First-principles data

(111) face of bare iridium, ordered monolayer of the phosphonic acid C6H2F5O3P (R-PO(OH)2 → RPO3H* + ½ H2, R = pentafluorophenyl), molecules packed at 2.62 per nm², 1 to a cell; rev-vdW-DF2 (remark: not checked against measurements); work function of the bare surface 5.78 eV
bare NiAl(110) surface, ordered monolayer of the phosphonic acid C18H39O3P (R-PO(OH)2 → RPO3* + H2, R = octadecyl), molecules packed at 3.46 per nm², 2 to a cell; rev-vdW-DF2 (remark: not checked against measurements); work function of the bare surface 4.93 eV
(111) face of bare aluminum, ordered monolayer of the sulfonic acid C12H26O3S (R-SO3H → RSO3* + ½ H2, R = dodecyl), molecules packed at 4.84 per nm², 1 to a cell; rev-vdW-DF2 (remark: not checked against measurements); work function of the bare surface 4.32 eV
(110) face of bare copper, ordered monolayer of the phosphonic acid C4H11O3P (R-PO(OH)2 → RPO3H* + ½ H2, R = butyl), molecules packed at 3.19 per nm², 2 to a cell; r²SCAN+rVV10 on rev-vdW-DF2 geometries (remark: not checked against measurements); work function of the bare surface 4.56 eV
(111) face of bare gold, ordered monolayer of the amine C18H39N (R-NH2 → RNH2*, R = octadecyl), molecules packed at 5.49 per nm², 2 to a cell; optB88-vdW on rev-vdW-DF2 geometries (remark: not checked against measurements; noisy by about 0.05 eV; without the herringbone reconstruction); work function of the bare surface 5.49 eV
clean θ-TaN(0001) (Ta-terminated), ordered monolayer of the amine C10H6F17N (R-NH2 → RNH2*, R = 1H,1H,2H,2H-perfluorodecyl), molecules packed at 2.69 per nm², 1 to a cell; rev-vdW-DF2 (remark: not checked against measurements); work function of the bare surface 5.29 eV
bare WC(0001), ending in W, ordered monolayer of the carboxylic acid C7H6O2 (R-COOH → RCOO* + ½ H2, R = phenyl), molecules packed at 3.42 per nm², 1 to a cell; optB88-vdW on rev-vdW-DF2 geometries (remark: not checked against measurements; noisy by about 0.05 eV); work function of the bare surface 5.07 eV
(111) face of bare silver, ordered monolayer of the phosphonic acid C12H27O3P (R-PO(OH)2 → RPO3* + H2, R = dodecyl), molecules packed at 3.47 per nm², 1 to a cell; optB88-vdW on rev-vdW-DF2 geometries (remark: not checked against measurements; noisy by about 0.05 eV); work function of the bare surface 4.77 eV